formula; symmetry; system; method; remark; result
aqueous [Cr(HO2)2(OH)(H2O)3]; -; "octahedral, quartet, ligand bound by 2 O, protonated at O ×2; ligand, in any protonation state: peroxide"; B3LYP-D4/C-PCM with no outer waters; -; maximum harmonic frequency ω_max 3817 cm⁻¹
low-density non-crystalline InGaZnO₄ (mass density 4.75 g/cm³); -; "O atom (bonded to 1 In, 1 Ga and 2 Zn; 2.68 Å from the defect) at interstitial H (charge -1; as a hydroxyl; nearest metals In at 2.5 Å, Zn at 2.5 Å, In at 2.8 Å, Ga at 2.9 Å and In at 3.0 Å)"; r2SCAN; "not checked against measurements; a learned potential made the glass; metals trap two of the electrons, and in HSE06 such forms are almost never as stable as charge +1; without the cell's charged background, about 0.2 eV higher per unit of positive charge; with the core hole its sign may differ"; "initial-state O 1s binding energy relative to the average for oxygen in the defect-free film 0.32 eV; initial-state contribution to the O 1s binding energy shift, referenced to the same atom with no defect present -0.39 eV"
(112) surface of tetragonal (P42/nmc) HfO2; -; indexed on the primitive cell, with water at a chemical potential of -1.0 eV from a free molecule's energy at 0 K, lowest termination found; r²SCAN+rVV10; not checked against measurements; water coverage 8.2 H2O per nm²
the gas-phase addition MoO2I2 + SiH4 → Mo(SiH3O)(OH)I2; -; -; transition-state theory with Eckart tunneling on r²SCAN-D4//ωB97X-D3(BJ); "not checked against measurements; needs a change of spin, so may be far slower; may be far slower at low pressure; a path in another spin may be far faster"; "log10 k (k in cm³ molecule⁻¹ s⁻¹, 100 °C, singlet path, high-pressure limit) -35.1; log10 k (k in cm³ molecule⁻¹ s⁻¹, 200 °C, singlet path, high-pressure limit) -30.8; log10 k (k in cm³ molecule⁻¹ s⁻¹, 300 °C, singlet path, high-pressure limit) -27.8; log10 k (k in cm³ molecule⁻¹ s⁻¹, 400 °C, singlet path, high-pressure limit) -25.7"
methylated amorphous SiO2 (a model of SiOCH), with 2.8 Si-CH3 and 1.4 OH per nm²; -; reaction O-H* + RuCpEt(CO)2 → O-Ru(C5H5)(CO)2* + C2H6 (RuCpEt(CO)2 = dicarbonyl(cyclopentadienyl)(ethyl)ruthenium), 1.45 nm² cell; r²SCAN+rVV10; "this method missed its lab check on barriers; a lower path may exist; one patch of a glass that a learned potential made; the slab may have a lower form"; "activation energy from the adsorbed state 1.60 eV; transition-state energy relative to the separated reactants 0.84 eV"
Si; -; Co(Si), charge -2, spin 3/2, about Td symmetry, nucleus: Si with 4 Si at 2.35 to 2.36 Å, 7.71 Å from the atom with the most spin, mean of 12 alike; HSE06; "sensitive to the k-mesh; the isotropic part lacks core polarization"; "Fermi-contact hyperfine coupling a for silicon-29 -1.44 MHz; A_dip(²⁹Si) (A∥ = A_iso + 2A_dip) -0.21 MHz"
Cl_O defect in a-In-Zn-O (In/Zn = 1/5); -; O site originally coordinated by three Zn (1.96, 1.98, 2.00 Å) and one In (2.23 Å), EF at the CBM, referenced to ½Cl₂ and ½O₂; HSE06 (relaxed in HSE06); "a learned potential made the glass; not checked against measurements; one site in one model"; E_f (q = +1) 1.47 eV
clean TiN(100); -; ordered monolayer of the amine C12H27N (R-NH2 → RNH2*, R = dodecyl), packing density 3.74 molecules/nm², 1 per supercell; optB88-vdW on rev-vdW-DF2 geometries; "not checked against measurements; noisy by about 0.05 eV"; Φ_bare 3.20 eV
GeH₂ + Br⁻ channel of DEA to gaseous GeH₂Br; -; -; r²SCAN-D4//ωB97X-D3(BJ); not checked against measurements; reaction threshold energy from thermochemistry at 0 K -0.59 eV
4H-SiC (P63mc) with a substitutional Te concentration of 3.0×10²¹/cm³ (6.25% of Si lattice sites); -; ordered array of neutral impurities on quasi-cubic (k) sites, 4 nearest-neighbor C, pure host's r2SCAN lattice, local symmetry C1h, spin-orbit coupling neglected; TASK on r²SCAN geometries; "not checked against measurements; its carriers are neither clearly free nor bound"; "theoretical centre of gravity of the impurity band in the band gap above the top of the valence band 2.26 eV; theoretical low-energy edge of the impurity band in the forbidden gap, measured from the VB top 1.26 eV; theoretical in-gap impurity band maximum above the valence band edge 2.83 eV; filling fraction of the dopant-induced band in the gap 93 %; Te character of the in-gap impurity band 35 %; proportion of the impurity-induced gap states on the tellurium atom's nearest neighbours 35 %"
defect complex of an oxygen vacancy and an added nitrogen atom near the a-Al₂O₃/a-InGaZn₄O₇ heterointerface; -; 0.7 angstroms inside the Al₂O₃ (amorphous) from interface 1; r2SCAN; "one site in one model; one charge is only metastable; the glass itself may hold the carrier; the same calculation in HSE06 missed its lab check"; "E(+1/0) − EV, with EV of amorphous InGaZn₄O₇ -0.60 eV; E(0/-1) − EV, with EV of amorphous InGaZn₄O₇ 1.40 eV"
pristine Mo(110); -; "C atom (in CH3; bonded to 3 H, and to 3 Mo of the surface; one of 2 alike) of reacted InMe3 (split into CH3In (on Mo) and 2 × CH3 (on Mo)), adsorbed at a surface density of 0.89 × 10¹⁴ per cm²"; r²SCAN ΔSCF on r²SCAN+rVV10 geometries; "its lab check passed, but had no case like this; other products may be lower"; C 1s binding energy (referenced to the Fermi level, calibrated to one measured line) 284.20 eV
C54 TiSi₂; -; a < b < c axis setting; RPBE; not checked against measurements; "electron-phonon coupling constant λ 0.295; λtr along the a axis 0.299; transport e-ph coupling strength in the b direction, λtr,b 0.325; c-axis transport electron–phonon coupling constant 0.294; ωln (log-averaged phonon frequency) 29.2 meV"
dissociative ionization of gaseous MoOBr₄ into MoBr₄ + O⁺ + 2 e⁻ by electron impact; -; -; B2GP-PLYP-D3(BJ)//ωB97X-D3(BJ); not checked against measurements; reaction threshold energy from thermochemistry at 0 K 18.64 eV
HCl on the bare 4H-SiC(11-20) surface; -; molecularly adsorbed at 0.93 per nm²; RPA+rSE@PBEsol//r²SCAN+rVV10; "not checked against measurements; at best metastable, as a reacted form is lower in r2SCAN+rVV10"; Ead (negative values indicate attraction to the surface) -0.42 eV
wurtzite AlN with Y on 50% of the cation sites; -; stress-free, one quasi-random Al24Y24N48 cell, uniform polarization reversal through the layered hexagonal structure; r²SCAN+rVV10; "this method missed its lab check; real films switch at far lower fields"; "intrinsic coercive field for forward switching, from the steepest slope of the energy path 15.1 MV/cm; intrinsic coercive field for backward switching, from the steepest slope of the energy path 15.8 MV/cm"
bare Cu(111); -; "reaction [C4H9O3P]H* + Hf(NMe2)4 → [C4H9O3P]Hf(NMe2)3* + HNMe2 (Hf(NMe2)4 = tetrakis(dimethylamido)hafnium) at a full inhibitor layer of butylphosphonic acid (bound by BuPO3H2 → PC4H10O3* + ½ H2; 5.4 per nm²), less one molecule per cell,, 1.48 nm² cell"; rev-vdW-DF2//r²SCAN+rVV10; "not checked against measurements; the reference layer relaxed to a lower form"; "transition-state energy relative to the separated reactants 1.17 eV; activation energy from the adsorbed state 1.63 eV; energy of the adsorbed products relative to the separated reactants 1.18 eV; ΔE_rxn (separated reactants → separated products) 0.53 eV"
the gas-phase dissociative ionization e⁻ + Cd(OH)2 → Cd(OH) + OH⁺ + 2 e⁻; -; -; r²SCAN-D4//ωB97X-D3(BJ); not checked against measurements; reaction threshold energy from thermochemistry at 0 K 16.36 eV
bare Ru(0001) surface; -; "reaction RuO4 → RuO3* + O* at a full inhibitor layer of benzotriazole (bound by benzotriazole → C6H5N3*; 1.9 per nm²), less one molecule per cell,, 1.57 nm² surface unit cell"; optB88-vdW//r²SCAN+rVV10; "not checked against measurements; from a constrained structure, not a true saddle"; "transition-state energy relative to the separated reactants -4.56 eV; ETS(inhibited) − ETS(uninhibited), each at its best site 0.00 eV"
non-crystalline In–Ga–Zn oxide with [In]:[Ga]:[Zn] = 2:3:1; -; "In atom (bonded to 6 O; 3.04 Å from the defect) at interstitial H (charge -1; as a hydroxyl; nearest metals Zn at 2.5 Å, Ga at 2.6 Å, In at 2.8 Å, In at 2.9 Å and In at 3.0 Å)"; r2SCAN; "not checked against measurements; a learned potential made the glass; metals trap two of the electrons, and in HSE06 such forms are almost never as stable as charge +1; includes a lasting rearrangement of the glass; without the cell's charged background, about 0.2 eV higher per unit of positive charge; with the core hole its sign may differ"; "initial-state In 1s binding energy relative to the average for indium in the defect-free film 0.11 eV; initial-state contribution to the In 1s binding energy shift, referenced to the same atom with no defect present 0.20 eV"
Al(CH₃)₂Cl_ads on nickel (111); -; -; rev-vdW-DF2; "this method missed its lab check on binding energies; a bond is so stretched that an adsorbate may be little more than its pieces; a pose with a barely broken bond is lower; some starts fell apart, so it may be short-lived"; "harmonic ΔG_ads at 200 °C, 10 Pa -0.22 eV; harmonic ΔG_ads at 300 °C, 10 Pa 0.04 eV; harmonic ΔG_ads at 400 °C, 10 Pa 0.30 eV"
bimolecular gas-phase O-transfer step from RhCl(CO) + N₂O to RhOCl(CO) + N₂; -; -; r²SCAN-D4//ωB97X-D3(BJ); the same calculation in ωB97M-V missed its lab check on transition metals' reaction enthalpies; ΔH_rxn at 298 K -142.3 kJ/mol
gas-phase reaction MoF5(OH) → MoF5 + OH; -; -; PBE0-D3(BJ); -; "reactant Mo-O distance to the leaving group 1.825 Å; total Wiberg-Mayer bond order to the leaving ligand 1.09; relaxed bond stiffness (inverse compliance) of the bond being cleaved 409 N/m; Σq_Bader over the atoms of the leaving ligand, reactant state -0.39 e; electronic dissociation energy to unrelaxed fragments 387 kJ/mol"
tetragonal CuAl₂; I4/mcm, #140; Ru diffusion via vacancies, replacing aluminum, with an aluminum-site vacancy as its partner; RPBE on r²SCAN geometries; "the same calculation in r2SCAN missed its lab check; an upper bound"; activation energy of diffusion at a fixed vacancy concentration 0.68 eV
hydroxyl-covered (0001) face of hexagonal La₂O₃ with an areal density of 10.0 OH nm⁻²; -; reaction OH* + MeSO3H → O3SMe* + H2O (surface group's replacement), surface cell area 1.20 nm²; rev-vdW-DF2//r²SCAN+rVV10; "not checked against measurements; the product isn't quite the equation's"; "ΔE_rxn from the separated reactants to the separated products -1.49 eV; energy change from separated reactants to products still adsorbed on the surface -1.70 eV; E_des (product) 0.21 eV"
AlMe2Cl adsorbed on AlN(0001), with OH on three in four of the top Al atoms and H2O on the rest; -; coverage 1.00 per nm², intact; HSE06-D3//r²SCAN+rVV10; "not checked against measurements; the slab has an unscreened polarization field; counts from the monomer, though the vapour can be largely dimers; the surface is metastable, as it has a lower form"; Ead (negative values indicate attraction to the surface) -1.87 eV
SiBr adsorbed on the silicon-terminated (112) face of tetragonal MoSi₂ already covered with 12.1 oxygen atoms per square nanometer; -; 1.24 nm² surface supercell; optB88-vdW//rev-vdW-DF2; "the same calculation in rev-vdW-DF2 missed its lab check on clean surfaces; the surface itself rearranges; the layer has a lower arrangement that the search missed; may include a further rebuilding of the surface"; "E_form (ref. SiH₄(g), HBr(g), H₂(g)) -0.45 eV; ΔΔE_ads vs. clean surface (positive = weaker binding) 0.60 eV"
β-Si₃N₄(0001) slab capped with 6.0 NH₂/nm² and 6.0 NH/nm²; -; etch step (*N)2(*NH)SiBr + HF(g) + H2O(g) → (*N)2SiBrF···*NH2 + H2O(g) (HF adding across the Si-N back bond (to *NH), with H2O as the proton's relay), 1.50 nm² supercell; rev-vdW-DF2//r²SCAN+rVV10; not checked against measurements; co-adsorption energy of the two reactant molecules (negative if bound) -1.12 eV
gas-phase Cl-loss channel [RuCl₄]⁺ → [RuCl₃]⁺ + Cl; -; -; ωB97M-V//ωB97X-D3(BJ); not checked against measurements; energy of dissociation at 0 K 2.26 eV
the gas-phase reaction Ni(MeCp)2 → Ni(MeCp) + MeCp; -; -; a collision-limit estimate on r²SCAN-D4//PBE0-D3(BJ); not checked against measurements; "upper limit of log10 k∞ (k∞ in s⁻¹) at 200 °C -20.7; upper limit of log10 k∞ (k∞ in s⁻¹) at 300 °C -13.6; upper limit of log10 k∞ (k∞ in s⁻¹) at 400 °C -8.6"
w-GaN; -; (0001) film, 0% epitaxial strain; HSE06 on r²SCAN+rVV10 geometries; this method missed its lab check; theoretical band-gap energy 3.3 eV
e + TaCl₄(NSi₂H₆) → TaCl₃(NSi₂H₆)⁻ + Cl (gas-phase dissociative attachment, rearranged anion); -; -; B2GP-PLYP-D3(BJ)//ωB97X-D3(BJ); not checked against measurements; reaction threshold energy from thermochemistry at 0 K 1.95 eV